Computed values

β-Si3N4(0001) surface with 6.0 NH2 and 6.0 NH groups per nm², N atom (in Cl2H2NZr; bonded to 2 H and Zr) of the adsorbed product of the step N-ZrCl3* + NH3 → N-ZrCl2(NH2)* + HCl (earlier: ZrCl4 binds at N-H and loses Cl as HCl), surface coverage 0.67 nm⁻² by HSE06 ΔSCF on r²SCAN+rVV10 geometries (remark: its lab check passed, but had no case like this; the product may have lower forms) → EB(N 1s) (adsorbate-free surface E_vac = 0, calibrated to one experimental line) 400.88 eV, nitrogen 1s core-electron binding energy shift (ΔCEBE) from the same level in the substrate 0.44 eV